rev-vdW-DF2 gives Ru(CH3C(O)CC(CH3)O) adsorbed on Ru/Si-terminated CsCl-type RuSi(110) a shortest bond from adsorbate Ru to surface Si of 2.30 Å, a shortest bond from adsorbate Ru to surface Ru of 2.67 Å, a shortest bond from adsorbate C to surface Ru of 2.13 Å, a shortest bond from adsorbate O to surface Ru of 2.12 Å, a Ru-C bond length within the adsorbate of 2.11 Å and a longest C-C bond length within the adsorbate of 1.50 Å.